First-principles data

Crystal & Symmetry & Case & Theory & Result & lab value \\
\hline
CaCl2-type platinum(IV) oxide & - & non-spin-polarized & r2SCAN & formation energy -0.62 eV atom⁻¹ & PtO2 (phase not stated): formation enthalpy = -134 kJ/mol (298 K) \\
monoclinic Fe$_2$SeS$_2$ & C2/m & - & r2SCAN+rVV10 & V/N 19.2 Å^3/atom & - \\
orthorhombic NiCrSi & Pnma & - & PBEsol & B$_0$ 183 GPa & - \\
trigonal TiBaP$_2$ & P$\bar{3}$m1 & - & r2SCAN & total magnetic moment per atom 0.00 μB per atom & - \\
trigonal Mn$_6$CdLi$_7$S$_7$Br$_7$ & P3 & - & r2SCANh & total magnetic moment per atom 0.00 μB per atom & - \\
Cs2FeH8 & I-42m & - & r2SCAN & theoretical density 2.88 g/cm3; signed distance to the hull of all other phases (positive above) -18 meV/atom; cohesive energy per atom 2.40 eV atom⁻¹ & - \\
Y2MgPdO5 & Pna21 & - & r2SCAN & formation energy -2.85 eV atom⁻¹ & - \\
orthorhombic Fe$_2$CdOTe$_3$ & Pmc2$_1$ & - & r2SCAN & V/N 31.1 Å^3/atom & - \\
monoclinic AuHgTe$_2$ & C2/m & - & r2SCAN+rVV10 & theoretical density 9.94 g/cm3; signed distance to the hull of all other phases (positive above) 45 meV/atom; cohesive energy per atom 2.47 eV atom⁻¹; DOS at the Fermi level 0.37 per eV per atom & - \\
delta-hafnium mononitride & - & - & r2SCAN & total magnetic moment per atom 0.00 μB per atom & - \\
orthorhombic AlMnTa & Imma & - & r2SCAN & formation energy -0.31 eV atom⁻¹ & - \\
rhombohedral Rh$_3$Co$_2$Fe$_3$ & R$\bar{3}$m & - & r2SCAN & shear modulus G 98 GPa; Young's modulus (Y) 255 GPa & - \\
In2WN4 & R-3 & no spin & r2SCAN & theoretical density 6.66 g/cm3; cohesive energy per atom 4.76 eV atom⁻¹ & - \\
tetragonal W$_7$Ta & P4/mmm & - & r2SCAN & shear modulus G 146 GPa; Young's modulus (Y) 377 GPa & - \\
Ca4SiO2 & I4/mmm & - & r2SCAN & formation energy -1.96 eV atom⁻¹ & - \\
Sc2CrS4 & I41/amd & - & r2SCAN & shear modulus G 26 GPa; Young's modulus (Y) 68 GPa & - \\